Simulation summary

Crystal & System & Functional & Remark & C_Q(¹⁷O) [MHz] \\
\hline
amorphous InGaZnO4 of low density (4.75 g/cm³) & O atom (bonded to 3 In and 1 Ga; 2.89 Å from the defect) at interstitial H (charge +1; as a hydroxyl; nearest metals Zn at 2.5 Å, In at 2.6 Å, Ga at 2.6 Å, Zn at 2.6 Å and Zn at 2.8 Å) & LAK on r2SCAN geometries & such values missed their lab check; a learned potential made the glass; includes a lasting rearrangement of the glass & 1.05 \\